{"formula": "open-framework Si (Si24)", "sg": "Cmcm", "case": "Ir substituting for Si (site 3 of 3), 1 in 60", "xc": "r2SCAN", "lattice constant a [Å]": 3.816, "lattice constant b [Å]": 10.70, "lattice constant c [Å]": 12.72, "mean distance from the doped site to its 4 nearest neighbours [Å]": 2.320, "change in volume per atom [%]": -0.205}
{"formula": "Ga1 Mg4 Sn3", "sg": "P4/mmm, #123", "xc": "r2SCAN", "lattice constant a [Å]": 3.243, "lattice constant c [Å]": 16.96}
{"formula": "In1 Pd2 Y2", "sg": "P4/mbm, #127", "case": "Li_Pd center, 1 in 12", "xc": "r2SCAN", "lattice constant a [Å]": 7.750, "lattice constant c [Å]": 3.681, "mean distance from the doped site to its 9 nearest neighbours [Å]": 2.991, "change in volume per atom [%]": 0.595}
{"formula": "Ga4Al3P3Sb4", "sg": "R3m", "xc": "r2SCAN", "lattice constant a [Å]": 4.146, "lattice constant c [Å]": 71.23}